Computed values

r2SCAN meta-GGA predicts that CaPd2Si (space group Pnma) (remark: metallic, and in good metals electrons carry most of the heat) has a ratio of bulk modulus to shear modulus of 2.62, a speed of longitudinal sound waves of 5.00 km/s, a transverse elastic wave velocity vt of 2.52 km/s, a mean acoustic wave velocity of 2.82 km/s, a Debye temperature of 323 K and an amorphous limit of the lattice thermal conductivity of 0.82 W m-1 K-1.

r2SCAN meta-GGA predicts that VRh₆Ge (space group P4/mmm) has a V 3d PDOS per atom integrated over occupied states of 3.7, an occupied V 3d band centre relative to EF of -2.38 eV, a Rh 4d PDOS per atom integrated over occupied states of 8.2, an occupied Rh 4d band centre relative to EF of -3.00 eV, a Ge 4s PDOS per atom integrated over occupied states of 1.4 and an occupied Ge 4s band centre relative to EF of -9.31 eV.

r2SCAN meta-GGA predicts that Ti₆GeSb₂ (space group P6̄2m) has a second-order elastic constant C11 of 215 GPa, a second-order elastic constant C12 of 107 GPa, a second-order elastic constant C13 of 80.3 GPa, a second-order elastic constant C33 of 186 GPa and a second-order elastic constant C44 of 67.3 GPa.

r2SCAN meta-GGA predicts that Hf3TaC4 (space group R-3m) has a modulus of elasticity in shear of 212 GPa, a modulus of elasticity in tension of 504 GPa, a Poisson's ratio ν of 0.19, a theoretical density of 13.1 g/cm³, a bulk modulus of elasticity of 269 GPa and a universal anisotropy index A^U of 0.02.

r2SCAN meta-GGA predicts that YAlSi (space group I41md) has a color coordinate L* of 78, an a* (CIELAB colour) of -1, a colour coordinate b* of 10 and a metric chroma C*ab of 10.

r2SCAN+rVV10 predicts that RaAcAgS3 (space group C2/m) has a mean energy of the filled sulfur 3p states measured from the valence band edge of -1.77 eV.

r2SCAN meta-GGA predicts that InHf₃F₁₅ (space group R3̄c) has a F 2p PDOS per atom integrated over occupied states of 5.6 and a mean energy of the filled fluorine 2p states measured from the valence band edge of -1.74 eV.

r2SCAN meta-GGA gives skutterudite iridium triphosphide (space group Im3̄) an electron band mass of 0.89 m0.

r2SCAN meta-GGA predicts that microcline KAlSi₃O₈ has a second-order elastic constant C24 of -26.3 GPa, a second-order elastic constant C25 of -1.5 GPa, a second-order elastic constant C26 of -13.5 GPa, a second-order elastic constant C34 of -22.2 GPa, a second-order elastic constant C35 of -6.8 GPa and a second-order elastic constant C36 of 5.4 GPa.

r2SCAN+rVV10 shifted to the HSE06 gap gives RbCdBr₂F (space group P2₁/m) a direct absorption onset at α = 1 μm⁻¹ of 4.42 eV, a computed offset of the absorption onset above the band gap of 0.21 eV, a direct absorption onset at α = 10 μm⁻¹ of 5.11 eV, a direct contribution to the absorption coefficient at 589 nm of 0.00 per μm and an ideal solar cell efficiency η (thickness L = 0.5 μm, direct absorption) of 0.0 %.

r2SCAN meta-GGA predicts that Nb₄Co₄Si₇ (space group I4/mmm) has a bare plasma frequency ωpl of 2.38 eV, a root mean square (RMS) electron velocity on the Fermi surface of 2.36 ×10⁵ m/s, an electrical resistivity times electron MFP of 23.0 ×10⁻¹⁶ Ω m², a minimum plasma energy ħω_p of 2.16 eV, a highest plasma frequency ωp in any direction of 2.76 eV and a resistivity × MFP along the best axis of 19.0 ×10⁻¹⁶ Ω m².

r2SCAN meta-GGA predicts that Sc₆AsTe₃S₂ (space group C2/m) has a total DOS at the Fermi energy calculated with SOC of 0.44 per eV per atom.

HSE06 hybrid DFT predicts that Pm(SeO3)F (space group P21/m) (remark: 4f levels left out) has a computed bandgap of 5.6 eV.

r2SCAN+rVV10 gives Ba₂Ca₂BiPO (space group I4mm) an in-plane (ab) electron effective mass of 0.16 m0 and an electron effective mass along c of 1.4 m0.

r2SCAN meta-GGA predicts that La₂AgCuO₂S₂ (space group P4̄m2) has a Vzz(Ag) of -0.27 ×10²¹ V/m², a ηQ(Ag) of 0.00, a Vzz(La) of 8.15 ×10²¹ V/m², a ηQ(La) of 0.03, a size of the La NMR quadrupolar coupling CQ of 40.6 MHz and a highest ν_NQR(La) of 8.70 MHz.

r2SCAN+rVV10 gives Ba₂PuS₆ (space group P4₂/nmc) a Vzz(Ba) of 6.43 ×10²¹ V/m², a ηQ(Ba) of 0.41, a size of the Ba NMR quadrupolar coupling CQ of 36.7 MHz and a highest ν_NQR(Ba) of 18.8 MHz.